Simulation summary

formula; case; functional; remark; result
near-interfacial V_O defect with one N atom added, a-Al2O3 on a-InGaZnO4; 6.4 Å into the amorphous InGaZnO4 from interface 1; TASK; "one site in one model; the glass itself may hold the carrier; the passivant doesn't stay bonded at the defect; includes a wider rearrangement of the stack; the same calculation in HSE06 missed its lab check"; E(+4/+3) − EV, with EV of amorphous InGaZnO4 0.06 eV
an O vacancy with added N near the interface of amorphous SiO2 on amorphous InGaZnO4; 3.3 Å into the amorphous InGaZnO4 from interface 1; DFT-HSE06; "one site in one model; a metastable level; the glass itself may hold the carrier; the passivant doesn't stay bonded at the defect; includes a wider rearrangement of the stack; an unsure charge correction; its depth differs with its charge; this method missed its lab check"; E(+4/+3) − EV, with EV of amorphous InGaZnO4 2.44 eV
vacant O site near the boundary between non-crystalline HfO2 and non-crystalline InGaZnO4; 6.3 Å into the amorphous InGaZnO4 from interface 1; HISS; "one site in one model; the glass itself may hold the carrier; a nearby site is lower; a lower state of another sort isn't counted; includes a wider rearrangement of the stack; a lower structure may be missing; the same calculation in HSE06 missed its lab check"; E(+2/0) − EV, with EV of amorphous InGaZnO4 2.94 eV